Simulation summary

crystal, case, functional, remark, result
hydroxylated m-HfO2(-111) with 2.3 terminal and 2.3 bridging OH groups per nm², "band of the Hf-O stretch of OH bonded to two Hf (the lower in wavenumber of 2 such; one mode per cell) at the reacting site after the step O-H* + HfCl4 → O-HfCl3* + HCl, supercell cross-section 1.3 nm²", DFT (PBEsol), the product may have lower forms, mean bond distance of the stretching bonds 2.143 angstrom
amorphous SiO2 with a surface OH density of 4.1 nm⁻², "band of the O-H stretch of hydrogen-bonded OH bonded to Hf and Si (one mode per cell) at the reacting site before the step O-H* + O-Hf(OH)3* → (O)2Hf(OH)2* + H2O (earlier: HfCl4 binds at O-H and loses Cl as HCl, then H2O replaces the grafted group's Cl with OH, releasing HCl (three times)), supercell cross-section 1.5 nm²", r²SCAN+rVV10, "one small patch, and a learned potential made the glass", mean bond distance of the stretching bonds 0.978 angstrom; Cartesian interatomic force constant along the bond 41.8 eV/Å²; d(H···O) 1.93 angstrom
amorphous InGaZnO4 with 6.9 OH per nm², "band of the O-H stretch of hydrogen-bonded OH bonded to Ga (one mode per cell) at the reacting site after the step O-H* + O-AlMe2* → (O)2AlMe* + CH4 (earlier: AlMe3 monomer binds at O-H and loses Me as CH4), 1.2 nm² cell", rev-vdW-DF2, "one small patch, and a learned potential made the glass; the product may have lower forms", mean bond distance of the stretching bonds 0.973 angstrom
amorphous Si3N4 with 4.3 NH2 and 4.3 NH per nm², "band of the C-H stretch of CH3 bonded to N (the highest in wavenumber of 3 such; 2 modes per cell) at the reacting site after the step N-H* + Hf(NMe2)4 → N-Hf(NMe2)3* + HNMe2, 1.2 nm² cell", rev-vdW-DF2, "one small patch, and a learned potential made the glass; the product may have lower forms", mean bond distance of the stretching bonds 1.102 angstrom
bare Al(111), "band of the Al-Cl stretch of Cl bonded to Al and Mo (2 modes per cell) at the reacting site after the step MoCl5 → MoCl4* + Cl*, 1.1 nm² cell", DFT (PBEsol), the product may have lower forms, mean bond distance of the stretching bonds 2.319 angstrom
bare (110)-oriented Mo, "band of the Si-H stretch of SiH bonded to four Mo (one mode per cell) at the reacting site after the step SiH2Cl* → SiH2* + Cl* (earlier: SiH2Cl2 dissociates at its bond to Cl), supercell cross-section 1.1 nm²", r²SCAN+rVV10, the product may have lower forms, mean bond distance of the stretching bonds 1.488 angstrom; Cartesian interatomic force constant along the bond 16.6 eV/Å²
bare (0001)-oriented Ru, "band of the C-C stretch of CH bonded to two C and Ru (mixed with the bend of CH bonded to two C and Ru; the highest in wavenumber of 4 such; one mode per cell) at the reacting site after the step C5H5* → C5H4* + H* (earlier: Cp is adsorbed alone), supercell cross-section 1.0 nm²", DFT (PBEsol), the product may have lower forms, mean bond distance of the stretching bonds 1.429 angstrom
bare (111)-oriented Ir, "band of the C-C stretch of CH bonded to two C and Ir (mixed with the skeletal bend at Ir bonded to two C and 9 Ir; the 3rd highest in wavenumber of 3 such; one mode per cell) at the reacting site after the step RuCp2 → Ru(C5H5)* + C5H5*, supercell cross-section 1.0 nm²", DFT (PBEsol), the product may have lower forms, mean bond distance of the stretching bonds 1.479 angstrom